DFT results

Within r²SCAN+U, RbIn2CrF6 (space group Pnnm) is found to have a saturation magnetisation μ_0M_s of 0.19 T.